First-principles data

With optB88-vdW//rev-vdW-DF2, we obtain for the cleavage of HI* to H* + I* on Ru(0001) with a preadsorbed O adlayer of areal density 11.8 nm⁻² (1.02 nm² cell) (remark: not checked against measurements) a ΔE<sub>r</sub> (each adsorbed species calculated separately) of -0.65 eV.
Calculations on the reaction SbH3(g) → SbH2* + H* (dissociative adsorption) at the two atoms of one dimer (bare As and bare As) on β phase of the clean GaAs(001)-c(4×4) surface (the dimer is the middle one of its block, 1.28 nm² cell) with HSE06-D3(BJ)//r2SCAN+rVV10 (remark: not checked against measurements; other bonds change too) yield a reaction energy from separated reactants to product of 0.49 eV.